Computed values

InGaZnO₄ (amorphous), 13 O atoms (those within 4 Å of the defect) at an O vacancy (charge +2; the missing O was bonded to 1 In and 2 Ga; nearest metals Ga at 1.9 Å, Ga at 2.2 Å, In at 2.3 Å, Zn at 2.8 Å and Zn at 2.9 Å)
functional: r²SCAN
remark: not checked against measurements; a learned potential made the glass; without the cell's charged background, about 0.2 eV higher per unit of positive charge
average initial-state O 1s core-level binding energy shift relative to the same atoms in the defect-free structure: 0.19 eV